DFT results

With rev-vdW-DF2, we obtain for MoOCl(ads) → MoO(ads) + Cl(ads) on Si-terminated Mo3Si(110) (remark: this method puts whole depositions too far uphill) a ΔEr (each adsorbed species calculated separately) of 0.60 eV. With ωB97M-V with measured sublimation enthalpies and rev-vdW-DF2's formation energy of the solid, we obtain for the reaction Ti(CH3)2Cp2(g) + 7/2 [Al(N(CH3)2)3]2(g) → Al3Ti(s) + 2 Al(N(CH3)2)2(CH3)(g) + 2 AlCp(g) + 17 CH3NCH2(g) + 17/2 H2(g) (remark: this method missed its lab check) a reaction enthalpy ΔH at T = 298 K of 32.19 eV.